Calculated properties

| Formula | System | Functional | Remark | Result |
|---|---|---|---|---|
| CH₃NH on the (111) surface of nickel | - | rev-vdW-DF2 | this method missed its lab check | formation energy (against CH4(g), NH3(g) and H2(g)) 0.47 eV |
| α-cristobalite SiO₂(101) with 4.9 single Si-OH groups per nm² | reaction O-AlMe(OiPr)* + H2O → O-Al(OH)(OiPr)* + CH4 (co-reactant's ligand exchange; following O-H* + AlMe2(OiPr) → O-AlMe(OiPr)* + CH4; the grafted Al is bonded to one O and one OH of the surface), in-plane supercell area 1.63 nm² | transition-state theory on r²SCAN+rVV10 | this method missed its lab check on barriers; a lower path may exist | log10 of the rate of crossing the barrier in s⁻¹ (from the gas at 1 Torr, per free site, 200 °C) -0.9; log10 of the rate of crossing the barrier in s⁻¹ (from the gas at 1 Torr, per free site, 300 °C) -0.4; log10 of the rate of crossing the barrier in s⁻¹ (from the gas at 1 Torr, per free site, 400 °C) 0.0; log10 of the rate constant of crossing the barrier in s⁻¹ (from the adsorbed state, 100 °C) -2.2; log10 of the rate constant of crossing the barrier in s⁻¹ (from the adsorbed state, 200 °C) 1.1; log10 of the rate constant of crossing the barrier in s⁻¹ (from the adsorbed state, 300 °C) 3.2 |
| cluster of 2 Co atoms on the bare GaN(101̄0) surface | lowest-energy geometry found, no chemical reaction with the support | r²SCAN+rVV10 | this method missed its lab check; the reference is hcp Co, though this method puts fcc lower | energy per atom relative to the bulk metal 1.65 eV |
| RhI₂ on the (111) surface of rhodium | - | r²SCAN+rVV10//rev-vdW-DF2 | the same calculation in rev-vdW-DF2 missed its lab check; the slab's lower magnetic state isn't used | formation energy (against Rh(s), HI(g) and H2(g)) -3.76 eV |
| single aluminum adatom on suspended monolayer TaS₂ (1H polytype) without defects | - | RPBE on rev-vdW-DF2 geometries | not checked against measurements | barrier to pass through the sheet from where it lands 3.12 eV |
| the gas-phase reaction Sb(CF3)3 → Sb(CF3)2 + CF3 | - | a collision-limit estimate on r²SCAN-D4//PBE0-D3(BJ) | not checked against measurements | log10 of an upper bound on the high-pressure rate constant in s⁻¹ (200 °C) -3.5; log10 of an upper bound on the high-pressure rate constant in s⁻¹ (300 °C) 0.5; log10 of an upper bound on the high-pressure rate constant in s⁻¹ (400 °C) 3.3 |
| calcium–tungsten neutral-atom pair in isolation | lowest state identified, spin-unrestricted SCF | scalar-relativistic MP2 | less sure, as one determinant describes the pair poorly; unlike r2SCAN's | net number of unpaired spins (2 Å apart) 2 |
| 2H-aluminum nitride | As_N defect, most stable configuration of each charge state | DFT-HSE06 | the spin is unsure; not checked against measurements | relaxation volume (charge +2, Fermi level at the valence band top) 15.9 Å³; relaxation volume (charge +2, Fermi level at the conduction band bottom) 29.9 Å³; slope of the formation energy with tensile biaxial strain in the (001) plane (charge +2, Fermi level at the valence band top) -185 meV/%; slope of the formation energy with tensile strain under uniaxial stress along [100] (charge +2, Fermi level at the valence band top, minimum over orientations) -90 meV/%; slope of the formation energy with tensile strain under uniaxial stress along [100] (charge +2, Fermi level at the valence band top, maximum over orientations) -18 meV/% |